First-principles data

We ran r2SCAN on the (102) surface of ThMg2Ge2 (space group P4/mmm) and found that its surface energy per unit area is 1.01 J m⁻².

When the (310) surface of NbSi31 (space group I-43m) is calculated with r2SCAN, the surface energy per unit area is 1.42 J m⁻².

We ran GW (G0W0 from r2SCAN) on TaBO₄ (tantalum borate) (space group I4₁/amd, #141) and found that its computed energy band gap is 5.62 eV.

We ran r2SCANh on BiGa₁₅N₁₆ (space group P3m1, #156) and found that its computed band gap with SOC is 1.36 eV, its theoretical density is 6.53 g cm⁻³ and its formation energy with respect to competing phases is 131 meV atom⁻¹.

We ran r2SCAN on the (011) surface of Zr2Ir2Cd (space group Immm) and found that its work function is 3.79 eV.

When GaGeHSr (space group P3m1, #156) is calculated with HSE06, the computed energy band gap is 1.04 eV.

We ran r2SCAN+rVV10 on Au2ZrAl (space group Fm-3m) and found that its elastic shear modulus is 21 GPa and its tensile modulus is 61 GPa.

We ran HSE06 on AgLu₈Na₇S₁₆ (space group R3̄m, #166) (spin-restricted) and found that its cell volume per atom is 21.7 Å^3/atom.

We ran r2SCAN+rVV10 on the (100) surface plane of Cu₂ZnZr (space group Fm3̄m, #225) and found that its surface energy per unit area is 2.28 J m⁻².

We ran r2SCAN+rVV10 on the (101) surface plane of D022-scandium trialuminide and found that its surface energy per unit area is 1.53 J m⁻².

We ran r2SCAN on Ca₁₅FeS₁₆ (space group I4/mmm, #139) (remark: the magnetic order is undecided) and found that its maximum local magnetic moment is 3.58 μ_B, its magnetization is 0.06 T and its E(lowest non-FM order) − E(FM) is 0.0 meV per magnetic atom.

When BrCuO₂Sr₂ (space group R3̄m, #166) is calculated with r2SCAN, the formation energy is -2.28 eV per atom.

When a Mn atom occupying an Al lattice site in AlN (aluminum nitride) is calculated with r2SCAN, the full width at half maximum of the defect emission at 300 K is 0.63 eV and the HR factor of the defect is 9.0.

When Au₂HfZn (space group Fm3̄m, #225) is calculated with r2SCAN+rVV10, the net magnetic moment μ is 0.00 μB/atom.

When the (211) surface plane of PSi₃₁ (space group I4̄3m, #217) is calculated with r2SCAN, the surface energy per unit area is 1.47 J m⁻².

When La3PbO (space group Pm-3m) is calculated with r2SCAN+rVV10, the net magnetic moment μ is 0.00 μB/atom.